r²SCAN+rVV10 run on tetragonal Re₃Ir(100) surface [I4/mmm, no. 139], film thickness 7.7 Å (remark: doubtful: it includes the strain energy of another functional's geometry) finished: surface energy = 4.15 J m⁻²
HSE06@PBE run on Cd2HgSSe2 [Imm2], (100) surface, 8.5 Å film finished: electron affinity = 4.32 eV
r2SCAN run on HfGeO4 [I41/a], neutral Hf-on-Ge antisite, 24-atom cell, from the pure elements (remark: doubtful: it includes the strain energy of another functional's geometry) finished: E_f = -5.62 eV
PBE+U run on cubic KZnF₃, gallium at the zinc position (Ga_Zn), with 25% gallium (remark: doubtful) finished: total spin moment ms of the cell = 0.406 μB, largest local magnetic moment (spin contribution) = 0.089 μB
PBE run on rhombohedral BiSbCr₂O₆ [R3, no. 146] finished: largest local magnetic moment (spin contribution) = 2.847 μB
PBEsol run on CeHfO4 [C2/c] finished: unit cell dimension a = 7.114 Å, b-axis length = 10.82 Å, unit-cell edge length c = 5.177 Å
PBE+D3(BJ) run on orthorhombic SnO [Pmn2₁, no. 31], sheet, layer count 3 finished: cleaving energy = 0.42 J m⁻²
PBE run on CoAu3 [Pm-3m] (remark: not the ground state) finished: E_form = 0.23 eV per atom
PET-OMat-S (machine-learned potential) run on monoclinic SnSi₄C₃Ge₂ [Cm, no. 8], neutral tin-on-silicon antisite defect (Sn_Si) (site 3 of 4), 30-atom simulation cell, with respect to the elemental phases finished: E_f = 0.09 eV
PBEsol run on Ni2Al5 [C2/m], (100) surface, 4.4 Å film finished: vacuum work function = 4.37 eV
PBE run on Ti2Pd3 [Cmcm], (001) surface, 4.6 Å film finished: mean NN distance = 2.535 Å, distance between the top and bottom atomic planes of the slab = 2.301 Å, min. internuclear distance = 2.521 Å
HSE06 run on cubic Co₃InN [Pm3̄m, no. 221] finished: largest local magnetic moment (spin contribution) = 1.066 μB
r2SCAN run on orthorhombic VWN₂ [Imm2, no. 44], neutral nitrogen monovacancy (v_N), calculated in a cell of 32 atoms finished: density of states within about 0.4 eV of the Fermi energy = 0.409 states/eV per atom
PBE run on zinc-blende InBi(110) surface, film thickness 14.5 Å (remark: doubtful) finished: density of states within about 0.2 eV of the Fermi energy = 0.054 states/eV per atom
r2SCAN run on rhombohedral TaVC₂ [R3̄m, no. 166], zirconium at the tantalum position (Zr_Ta), on 1 of 7 sublattice sites finished: density of states within about 0.4 eV of the Fermi energy = 0.410 states/eV per atom
PBEsol run on InGaPSb [P3m1], Cd substituting for In, 1 in 9 finished: unit cell dimension a = 4.161 Å, unit-cell edge length c = 7.123 Å, ⟨dNN⟩ (dopant site, 4-fold coordination) = 2.658 Å, relative change in volume per atom = -1.040 %
MACE-MPA-0 (machine-learned potential) run on orthorhombic Y₂Sc₃N₅ [Immm, no. 71] finished: cell volume per atom = 12.9 Å³ per atom
LDA run on rhombohedral MgZn₄O₅ [R3m, no. 160], neutral oxygen monovacancy (V_O) (site 1 of 5), 30-atom simulation cell, with respect to the elemental phases (remark: doubtful: it includes the strain energy of another functional's geometry) finished: E_f = 6.29 eV
PBEsol run on tetragonal RuCoSi₂(110) surface [P4/mmm, no. 123], film thickness 6.1 Å finished: surface energy = 1.43 J m⁻²
HSE06 run on monoclinic Sb₄Se₃Te₃ [Pm, no. 6], sheet, layer count 2 finished: computed minimum direct energy gap = 0.885 eV
LDA run on cubic MnSe₂(001) surface [Pa3̄, no. 205], film thickness 8.7 Å (remark: not the ground state) finished: vacuum work function = 4.93 eV
r²SCAN+rVV10 run on WMoSe4 [P-1], Sb substituting for Mo, 1 in 4 (remark: doubtful: it includes the strain energy of another functional's geometry) finished: substitutional energy = 4.92 eV
r²SCAN+rVV10 run on A15 Nb₃Ge [Pm3̄n, no. 223] (remark: doubtful) finished: density of states within about 0.4 eV of the Fermi energy = 0.991 states/eV per atom
r²SCAN+rVV10 run on monoclinic HfSSe [C2/m, no. 12] finished: me* = 0.59 m₀
PBE run on rhombohedral In₂Ga₂P₃As [R3m, no. 160] finished: unit cell dimension a = 4.092 Å, unit-cell edge length c = 40.34 Å
r2SCAN run on tetragonal Y₅Ir₃ [P4/ncc, no. 130], scandium at the yttrium position (Sc_Y) (10-fold site), on 1 of 20 sublattice sites finished: density of states within about 0.4 eV of the Fermi energy = 0.635 states/eV per atom
rev-vdW-DF2 run on W3MoTe8 [P-6m2] finished: unit cell dimension a = 3.535 Å, unit-cell edge length c = 28.21 Å
PBE run on orthorhombic AuCuSn₂(010) surface [Imm2, no. 44], film thickness 10.7 Å finished: surface energy = 0.89 J m⁻²
LDA run on Ba2SrCaZr4O12 [I4/mmm] finished: me* = 0.49 m₀
MACE-MPA-0 (machine-learned potential) run on SnGeSi2O8 [C2/m], neutral Si vacancy, 36-atom cell, from the pure elements finished: E_f = 12.73 eV
r²SCAN+D3(BJ)-ATM run on Mg3Cd2O5 [Immm], (010) surface, 6.7 Å film finished: computed bandgap = 2.20 eV
r2SCAN run on rhombohedral MgHgSe₂(112̄0) surface [R3m, no. 160], film thickness 8.6 Å finished: E_vac − E_VBM = 6.08 eV